Simulation summary

## NiSnSb2 in P3m1, (11-20) surface, 8.2 Å thick film
GGA-PBEsol results
density of states within about 0.2 eV of the Fermi level: 0.456 states/eV per atom

## Mo6Ag in Fmmm
r²SCAN results
density of states within about 0.2 eV of the Fermi level: 0.581 states/eV per atom